Computed values

Calculations on the conversion of surface-bound HCOOH to surface-bound CHOH and one O adatom on Rh(111) with acac preadsorbed at an areal density of 1.9 nm⁻² (1.57 nm² cell, acac: acetylacetonate) with optB88-vdW//rev-vdW-DF2 (remark: the same calculation in rev-vdW-DF2 missed its lab check on clean surfaces' barriers; the barrier may be too high, as the path starts above the reactants' lowest state) yield an ETS − EIS, with the adsorbed reactant as initial state of 1.14 eV, a reverse barrier height, Eb,rev, from products at infinite separation on the surface of 0.88 eV and a transition-state level on the energy profile, with the gas-phase reactant as zero of 0.26 eV.

With LDA, we obtain for perovskite-phase BaTiO₃ with 1 indium and 1 niobium co-substituted for titanium in every 8 formula units (lowest-energy ordering found, stress-free Cm structure, pseudocubic setting with a ≤ b ≤ c, clamped single-domain response at 0 K) (remark: the same calculation in r2SCAN+rVV10 missed its lab check; the cell is polar, so this may be a frozen ferroelectric's response) a smallest principal component of the static permittivity tensor of 33.4, an intermediate principal static relative permittivity of 82.5 and a largest principal static dielectric constant of 98.1.

Calculations on a defect pair of a substitutional titanium impurity at the aluminum site and a hydrogen interstitial in w-AlN (M_tot = 1 μ_B at q = +1, M_tot = 0 μ_B at q = 0, metastable state at q = +1) with HSE (remark: one charge is never the lowest (negative U); such values missed their lab check) yield an emission FWHM at 0 K for electron capture in charge state +1 of 0.76 eV.

With PW6B95-D3(BJ)//ωB97X-D3(BJ), we obtain for the pre-reactive complex in the gas-phase insertion reaction of RhH(CO)₄ with GeH₂ to give Rh(GeH₃)(CO)₄ (spin-zero state) (remark: not checked against measurements) a ΔH(298 K) relative to separated reactants of -59.8 kJ mol⁻¹.

Calculations on a substitutional gold impurity at the zirconium site in monoclinic ZrO₂ (total magnetic moment 0 μB for q = +1 and 1 μB for q = 0) with HSE (remark: one charge is never the lowest (negative U); the carrier changes its orbital on the way; one vibration describes it poorly; the host also self-traps holes; such barriers missed their lab check, and real ones can be far lower) yield a classical barrier to hole trapping by the defect in charge state 0, from configuration-coordinate curves of 0.29 eV.

Calculations on the reaction SiH3Cl(g) → SiH2Cl* + H* (dissociative adsorption) at the two atoms of the upper terrace's last dimer (bare Si and bare Si) on stepped silicon (001)-(2×1) surface, rebonded SB edge structure, all other surface sites capped by H (surface cell area 4.73 nm²) with rev-vdW-DF2//r²SCAN+rVV10 (remark: not checked against measurements) yield a pre-reaction adsorption energy, negative when bound of -0.31 eV and a reaction energy ΔE, separated reactants → product of -2.10 eV.

Calculations on an ordered monolayer of the phosphonic acid C6H7O3P (R-PO(OH)2 → RPO3H* + H*, R = phenyl, H* on a surface anion) on unmodified RuO₂ (110) surface (surface density 5.1 molecules per nm², 2 in each cell) with r²SCAN+rVV10 on rev-vdW-DF2 geometries (remark: this kind of calculation missed its lab check; r2SCAN+rVV10's magnetism here may be an artefact; such changes were mostly too negative; not every molecule is bonded to the surface; protons moved, so the layer isn't quite the equation's product; without spin, though the layer may be magnetic) yield a work-function modification Δϕ due to the coating of -1.10 eV.

With harmonic transition-state theory on RPBE//rev-vdW-DF2, we obtain for the decomposition of surface-bound CH₃CH₂OH to surface-bound CH₂CH₂OH and H on Ru(0001) with 9.8 coadsorbed O atoms per nm² (1.02 nm² surface supercell) (remark: any barrier to entering the layer is left out) a log₁₀ of the reaction probability per gas-surface collision at 300 °C, without blocking by the layer of -14.3.

With TASK on r²SCAN geometries, we obtain for Al-site-doped AlAs (F-43m) with 3.4×10²⁰ Be atoms per cm³ (1.56% of that sublattice) (neutral dopants arranged periodically, fixed undoped r2SCAN cell, without spin-orbit interaction) (remark: the same calculation in HSE06 missed its lab check) a computed change in the gap between the host-like VBM and CBM on doping of -0.024 eV.

With HSE06 on r²SCAN geometries, we obtain for an O atom (bonded to 1 In and 2 Ga; 2.71 Å from the defect) at an O vacancy holding one H (charge +1; as H on metal; the missing O was bonded to 1 In and 2 Ga; nearest metals Ga at 2.0 Å, In at 2.1 Å, Ga at 2.2 Å, Ga at 3.1 Å and In at 3.6 Å) in amorphous mixed oxide of indium, gallium and zinc in the atomic proportions 1:4:1 (remark: such values missed their lab check; a learned potential made the glass) a ¹⁷O quadrupole coupling C_Q (eQV_zz/h) of 5.44 MHz.

With DD-PBE0 on HSE06 geometries, we obtain for a defect pair of a substitutional indium impurity at the gallium site and a substitutional zinc impurity at the gallium site in beta-Ga₂O₃ (charge 0, spin 1/2, on the Ga site with 4 O at a mean 1.84 Å and the Ga site with 6 O at a mean 2.00 Å, about Cs symmetry, nucleus: Ga with 4 O at 1.83 to 1.87 Å, 4.44 Å from the atom with the most spin, mean of 2 alike) (remark: the isotropic part lacks core polarization) an isotropic hyperfine parameter a(⁶⁹Ga) of -2.92 MHz and a dipolar hyperfine coupling T(⁶⁹Ga) (A∥ = A_iso + 2T) of 0.73 MHz.

Calculations on the reaction La-O + H2O → La-OH + H-O of one molecule with one La-O bond in amorphous La2O3 (at one 2.45 Å bond picked for a low transition state, with the attacked La bonded to 6 O, and the leaving O to 4 La at angles of 91°, 102° and 152° to the bond) with r²SCAN+rVV10 (remark: not checked against measurements; a learned potential made the glass; other bonds change too; the search is unsure in glasses with a metal) yield an initial-state energy (molecule next to the bond) referenced to the free gas and the bare glass of -1.50 eV.